We ran r2SCAN on HSE06 geometries on interstitial H in α-quartz SiO2 [P3221] (charge 0, spin 1/2, about C2 symmetry, nucleus: Si with 4 O at 1.61 Å, 3.62 Å from the atom with the most spin, mean of 2 alike) (remark: this charge is never the stable one; the isotropic part lacks core polarization) and found that its isotropic hyperfine interaction with the ²⁹Si nucleus is -3.04 MHz and its anisotropic HF interaction constant b for ²⁹Si (defined by A∥ = a + 2b) is -0.46 MHz. We ran harmonic transition-state theory on RPBE//rev-vdW-DF2 on the bond scission of adsorbed CH2CH that gives CH2C* and H* on rhodium (111) and found that its log10 of the forward rate coefficient in s⁻¹ at 200 °C is 12.1, its log10 of the forward rate coefficient in s⁻¹ at 300 °C is 12.3, its log10 of the forward rate coefficient in s⁻¹ at 400 °C is 12.4 and its common logarithm of the rate constant of the back reaction in s⁻¹ per site, at 300 °C and unit coverages is 7.8. When the reaction MoO2Cl2 → MoO2Cl* + Cl* at a full inhibitor layer of HCOOH (bound by HCOOH → CHO2* + ½ H2; 5.6 per nm²) on bare TiN(100) (1.78 nm² cell, gas at 10 Pa) is calculated with transition-state theory on rev-vdW-DF2//r2SCAN+rVV10 (remark: not checked against measurements; from a constrained structure, not a true saddle; the inhibitors move aside, over an unknown barrier; with estimated vibrations), the log10 of the first-order rate constant for reaction of the adsorbed species, in s⁻¹, at 400 °C is -4.1. We ran RPBE on rescaled PBEsol geometries on an unsupported Ø 0.73 nm nanowire with [111] axial orientation, made of platinum (Pt) [No. 225] (19-atom repeat unit, axial transport at 300 K) (remark: not checked against measurements) and found that its G_ball is 5.83 G₀, its ballistic conductance per unit area is 1.03 ×10¹⁵ S/m², its specific ballistic conductance (G/A) divided by its bulk value is 0.519, its σ/σ_bulk (same constant τ) is 0.352 and its percentage of ballistic conductance carried by majority-spin electrons is 55 %. We ran ωB97X-D3(BJ) on gaseous ICl3⁺ (doublet, rearranged, cation of: iodine trichloride) and found that its I partial atomic charge (Hirshfeld) is 0.61 e, its lowest net atomic charge on Cl from Hirshfeld population analysis is 0.11 e, its highest Hirshfeld charge on any Cl atom is 0.16 e, its Hirshfeld spin population on the I atom is 0.71, its lowest Hirshfeld spin population (N_α − N_β) on one Cl atom is 0.00 and its highest chlorine atomic spin population (Hirshfeld) is 0.26. When (CH3)2AlCl adsorbed on unterminated Ti(0001) (undissociated, 0.84 molecules/nm²) is calculated with r2SCAN+rVV10 (remark: the slab's magnetism is unchecked; the slab's magnetism is probably much exaggerated; at best metastable, as a reacted form is lower in r2SCAN+rVV10), the shortest bond from adsorbate Al to surface Ti is 2.66 Å, the shortest bond from adsorbate C to surface Ti is 2.34 Å, the shortest bond from adsorbate H to surface Ti is 2.04 Å, the largest change in d(Al–C) from the free to the adsorbed molecule is 0.213 Å, the largest change in d(C–H) from the free to the adsorbed molecule is 0.104 Å and the largest change in d(Al–Cl) from the free to the adsorbed molecule is 0.021 Å. We ran optB88-vdW//rev-vdW-DF2 on scission of HCHO* into CH2* and O* on the (011) face of PtSi terminated by Si (axes b < a < c) (remark: the same calculation in rev-vdW-DF2 missed its lab check) and found that its reaction barrier measured from the adsorbed reactant is 1.06 eV and its E_TS − E(gas-phase reactant) is -0.96 eV. When a Zn atom (bonded to 4 O; 3.55 Å from the defect) at an O vacancy (charge 0; the missing O was bonded to 2 In and 2 Zn; nearest metals In at 1.4 Å, Zn at 2.2 Å, Zn at 2.6 Å, Zn at 2.6 Å and In at 2.7 Å) in amorphous indium gallium zinc oxide with an atomic ratio of In:Ga:Zn = 5:1:6 is calculated with r²SCAN (remark: not checked against measurements; a learned potential made the glass; with the core hole its sign may differ), the initial-state Zn 1s core-level binding energy shift relative to the Zn average in the defect-free film is -0.24 eV and the ΔE_B(Zn 1s, initial state) with respect to the same site in the defect-free cell is -0.07 eV.